Computed values

Cr2IrB2 (Cmcm) by r²SCAN → cell volume per atom 10 Å3/atom